A surface Hf atom (bonded to 6 O, and to C of the adsorbate; 0.8 Å below the adsorbate-free surface's top heavy atom) beside intact adsorbed InMe3 on pristine ($\bar{1}$11) facet of m-HfO$_{2}$ (adsorbate coverage of 0.76 per nm²) was studied in r2SCAN ΔSCF on r2SCAN+rVV10 geometries (remark: its lab check passed, but had no case like this; less sure for a transition metal in a compound), where its core-level Hf 4f7/2 binding-energy shift (relative to the substrate's own line) equals 0.05 eV, its initial-state part of the Hf 4f7/2 shift (relative to the substrate's own line) equals 0.05 eV and its final-state (screening) part of the Hf 4f7/2 shift (relative to the substrate's own line) equals 0.00 eV.
the reaction Ru(C6H6)(chd)* + O* → Ru(cyclo[CCHCHCHCHCH])(chd)* + OH* on Ru(10-15) (chd: 1,3-cyclohexadiene) was studied in RPBE//rev-vdW-DF2, where its activation barrier from the separately adsorbed reactants equals 1.36 eV.
wurtzite AlN with Sc on 50% of the cation sites ((0001) film at +1% biaxial strain, one quasi-random Al24Sc24N48 cell) was studied in r²SCAN (remark: not checked against measurements), where its longitudinal sound speed along c at open circuit equals 7.93 km/s.
The reaction O-H* + Ru(tmm)(CO)3 → O-Ru(CO)3(tmm·H)* (Ru(tmm)(CO)3 = tricarbonyl(trimethylenemethane)ruthenium) at a full inhibitor layer of CF3COOH (bound by CF3COOH + OH* → C2O2F3* + H2O; 3.4 per nm²) on non-crystalline SiO$_{2}$ with 4.1 surface OH groups per square nanometer (1.45 nm² supercell) was studied in ωB97M-V//r2SCAN+rVV10 (remark: not checked against measurements; a higher saddle may lie on the way; from a constrained structure, not a true saddle; one patch of a glass that a learned potential made; the slab has a lower form), where its transition-state energy (relative to the separated reactants) equals 1.10 eV, its activation barrier (from the adsorbed state) equals 1.73 eV and its shift of the transition-state energy by the inhibitor (inhibited less uninhibited surface, each at its best site) equals 0.97 eV.
An O atom (bonded to 3 In; 2.52 Å from the defect) at interstitial H (charge -1; as H on metal; nearest metals In at 1.8 Å, In at 2.1 Å, In at 3.1 Å, In at 3.5 Å and In at 3.7 Å) in amorphous ternary oxide containing indium and gallium in a mole ratio of 3 to 1 was studied in LAK on r2SCAN geometries (remark: such values missed their lab check; a learned potential made the glass; usually not the lowest form at this charge), where its quadrupole coupling C_Q of ¹⁷O equals 2.99 MHz.
A Fe-on-Cd substitution in zinc blende CdS [F$\bar{4}$3m, no. 216] was studied in r²SCAN, where its distance from the Fe atom to its nearest neighbour, S (charge 0) equals 2.37 Å and its displacement of the Fe atom from the lattice site (charge 0) equals 0.04 Å.
the gas-phase ion-pair formation e⁻ + Ru(CO)4(NMe3) → Ru(CO)3(NMe3)⁻ + CO⁺ + e⁻ was studied in r2SCAN-D4//ωB97X-D3(BJ) (remark: not checked against measurements), where its thermochemical threshold energy at 0 K equals 14.30 eV.
A random atom in amorphous mixed oxide of indium, gallium and zinc in the atomic proportions 1:4:1 (without defects) was studied in HSE06 ΔSCF on r2SCAN geometries (remark: not checked against measurements; a learned potential made the glass), where its core-level O 1s binding-energy shift (relative to its element's mean in the defect-free film, mean over the 3 sites where it's bonded to 2 Ga and 1 Zn) equals 0.21 eV, its core-level O 1s binding-energy shift (relative to its element's mean in the defect-free film, mean over the 7 sites where it's bonded to 3 Ga) equals 0.12 eV, its core-level O 1s binding-energy shift (relative to its element's mean in the defect-free film, mean over the 3 sites where it's bonded to 1 In and 2 Ga) equals 0.06 eV, its core-level Zn 2p binding-energy shift (relative to its element's mean in the defect-free film, mean over 4 sites) equals 0.30 eV, its core-level Zn 2p binding-energy shift (relative to its element's mean in the defect-free film, lowest of 4 sites) equals 0.03 eV and its core-level Zn 2p binding-energy shift (relative to its element's mean in the defect-free film, highest of 4 sites) equals 0.66 eV.
aqueous [Ga(OH)4]⁻ (tetrahedral, singlet) was studied in B3LYP-D4/C-PCM with no outer waters, where its highest harmonic wavenumber equals 3813 cm-1.
Within harmonic transition-state theory on rev-vdW-DF2, the reaction BH2OH* → BHOH* + H* on Mo(111) (remark: this method missed its lab check on barriers) is found to have a log10 of the forward rate constant in s⁻¹ (200 °C) of 12.0, a log10 of the forward rate constant in s⁻¹ (300 °C) of 12.2, a log10 of the forward rate constant in s⁻¹ (400 °C) of 12.4, a log10 of the backward rate constant in s⁻¹ (300 °C, per site at unit coverages) of 9.4 and a log10 of the reaction probability per collision from the gas (300 °C) of 0.0.
Ir [Fm$\bar{3}$m, no. 225] (uniaxial tension along [111] superimposed on a constant hydrostatic tensile stress of 2 GPa, other stress components relaxed, stress and strain relative to the hydrostatic state) was studied in r²SCAN (remark: past the first instability in r2SCAN), where its transverse strain (along [1-10], at 7.5% tensile strain) equals -1.2 %, its transverse strain (along [1-10], at 10% tensile strain) equals -1.5 %, its transverse strain (along [1-10], at 12.5% tensile strain) equals -1.8 %, its transverse strain (along [1-10], at 15% tensile strain) equals -2.2 %, its transverse strain (along [1-10], at 17.5% tensile strain) equals -2.5 % and its transverse strain (along [1-10], at 20% tensile strain) equals -2.8 %.
Within harmonic transition-state theory on optB88-vdW//rev-vdW-DF2, the reaction MoF* + H* → Mo* + HF* on Mo/N-terminated β-Mo2N(001) (remark: the same calculation in rev-vdW-DF2 missed its lab check on barriers; the saddle is only one stage's, and another may be higher; DFT didn't follow the whole path) is found to have a log10 of the forward rate constant in s⁻¹ (200 °C, per site at unit coverages) of -12.1, a log10 of the forward rate constant in s⁻¹ (300 °C, per site at unit coverages) of -7.6, a log10 of the forward rate constant in s⁻¹ (400 °C, per site at unit coverages) of -4.5 and a log10 of the backward rate constant in s⁻¹ (300 °C, per site at unit coverages) of 11.2.
Within transition-state theory on rev-vdW-DF2//r2SCAN+rVV10, the reaction MoCl5 → MoCl4* + Cl* at a full inhibitor layer of acetic acid (bound by AcOH + OH* → C2H3O2* + H2O; 4.5 per nm²), less one molecule per cell, on monoclinic ZrO$_{2}$($\bar{1}$11), hydroxylated (4.5 bridging OH per nm²) (1.33 nm² slab cell, gas phase at 10 Pa) (remark: not checked against measurements; a higher saddle may lie on the way; an unconfirmed saddle; the product can fall back, so it assumes a further step that takes 1 s; with estimated vibrations) is found to have a log10 of the net rate per site in s⁻¹, ignoring competing reactions (250 °C) of -9.9, a log10 of the net rate per site in s⁻¹, ignoring competing reactions (400 °C) of -10.8 and a log10 of the net rate per site in s⁻¹, ignoring competing reactions (550 °C) of -11.4.
An O atom (bonded to 1 In, 2 Ga and 1 Zn; 3.12 Å from the defect) at an O vacancy holding one H (charge -1; as H on metal; the missing O was bonded to 1 In, 1 Ga and 1 Zn; nearest metals Zn at 1.5 Å, Ga at 2.0 Å, In at 2.8 Å, In at 3.2 Å and Ga at 3.3 Å) in a-InGaZnO$_{4}$ (cooling rate 270 K/ps) was studied in HSE06 on r2SCAN geometries (remark: such values missed their lab check; a learned potential made the glass; it may ionize in a larger cell; metals trap two of the electrons, and in HSE06 such forms are almost never as stable as charge +1; the sign means little, as η is near 1), where its quadrupole coupling C_Q of ¹⁷O equals 2.19 MHz.
the gas-phase electron-impact dissociative ionization e + AsH$_{2}$ → AsH⁺ + H + 2e was studied in ωB97M-V//ωB97X-D3(BJ) (remark: not checked against measurements), where its thermochemical threshold energy at 0 K equals 12.36 eV.
P-doped m-Hf$_{0.5}$Zr$_{0.5}$O$_{2}$ (space group P21/c), 12.5% P and 3.12% charge-compensating vacancies on the cation sites (stress-free, Zr$_{14}$Hf$_{13}$P$_{4}$O$_{64}$ SQS supercell, one configuration) was studied in r2SCAN+rVV10 (remark: not checked against measurements), where its shortest edge of the pseudocubic cell equals 5.081 Å, its middle edge of the pseudocubic cell equals 5.111 Å and its longest edge of the pseudocubic cell equals 5.326 Å.
the gas-phase reaction Al(CH3CH(CH2)CH3)2F → Al(CH3CH(CH2)CH3)F + CH3CH(CH2)CH3 was studied in RPBE//PBE0-D3(BJ) (remark: not checked against measurements), where its reaction enthalpy at 298 K equals 268.6 kJ/mol.
S-site Br in free-standing 2H-WS$_{2}$ single layer was studied in r2SCAN+rVV10 with spin–orbit coupling (remark: such values missed their lab check), where its transition level above valence band (+1/0) equals 1.03 eV, its transition level below conduction band (+1/0) equals 0.68 eV, its transition level relative to the vacuum level (+1/0) equals -4.69 eV, its transition level above valence band (0/-1) equals 1.89 eV, its transition level below conduction band (0/-1) equals -0.18 eV and its transition level relative to the vacuum level (0/-1) equals -3.83 eV.
A complex of a Zn-on-Ga substitution and an O-on-P substitution in GaP (total magnetic moment 1 μB for q = -1 and 0 μB for q = -2) was studied in HISS (remark: one charge is never the lowest (negative U); the pair isn't bound at some charges; such values missed their lab check), where its relaxation energy (charge -1, from the geometry of charge -2) equals 1.45 eV and its relaxation energy (charge -2, from the geometry of charge -1) equals 0.50 eV.
A complex of a single vacancy and C on a lattice site in Si (total magnetic moment 1 μB for q = +1 and 0 μB for q = 0) was studied in HSE06 (remark: the spin is unsure; may be a broken-symmetry spin state), where its transition level above valence band (+1/0) equals 0.21 eV and its transition level below conduction band (+1/0) equals 0.93 eV.
A Ni-on-Ga substitution in GaN (charge -1, spin 1, about C1 symmetry, nucleus: Ga with 4 N at 1.90 to 1.96 Å, 3.21 Å from the atom with the most spin) was studied in r2SCAN on HSE06 geometries (remark: the isotropic part lacks core polarization; in a test radical the isotropic part was over 25% off the all-electron value), where its isotropic ⁶⁹Ga hyperfine coupling a equals -12.7 MHz and its axial ⁶⁹Ga hyperfine coupling b (A∥ = a + 2b) equals 0.69 MHz.
Within LAK on r2SCAN geometries, an O atom (bonded to 2 In and 1 Ga; 3.95 Å from the defect) at interstitial H (charge -1; as H on metal; nearest metals In at 1.7 Å, In at 2.2 Å, Zn at 2.3 Å, Zn at 3.4 Å and In at 3.5 Å) in amorphous In-Ga-Zn oxide (In:Ga:Zn = 10:1:1) (remark: such values missed their lab check; a learned potential made the glass; usually not the lowest form at this charge; includes a lasting rearrangement of the glass) is found to have a quadrupole coupling C_Q of ¹⁷O of 3.25 MHz.
Within harmonic transition-state theory on r2SCAN+rVV10//rev-vdW-DF2, the reaction of Al(CH$_{3}$CH(CH$_{2}$)CH$_{3}$)2* with TaCl$_{5}$* to form Al(CH$_{3}$CH(CH$_{2}$)CH$_{3}$)2Cl* and TaCl$_{4}$* on Al-terminated Al$_{3}$Ta(110) (remark: the same calculation in rev-vdW-DF2 missed its lab check on barriers; a pose with a barely broken bond is lower; the program warned about an electronic state) is found to have a log10 of the backward rate constant in s⁻¹ (300 °C, per site at unit coverages) of -1.7.
V_N near the SiO$_{2}$/Al$_{0.25}$Ga$_{0.75}$N interface on the polar faces of Al$_{0.25}$Ga$_{0.75}$N (1.3 Å into the Al0.25Ga0.75N from interface 1, the metal face, (0001), of Al0.25Ga0.75N against SiO2, total charge +2, reaction: H in the N vacancy → the vacancy + H on a nearby anion) was studied in HISS + transition-state theory with a kT/h prefactor (remark: one path at one site in one model; may include a change elsewhere in the stack; not checked against measurements), where its log10 of the zero-point-corrected forward rate per second (at 125 °C) equals -7.4, its log10 of the zero-point-corrected forward rate per second (at 400 °C) equals 1.1, its log10 of the zero-point-corrected reverse rate per second (at 125 °C) equals -15.4 and its log10 of the zero-point-corrected reverse rate per second (at 400 °C) equals -3.6.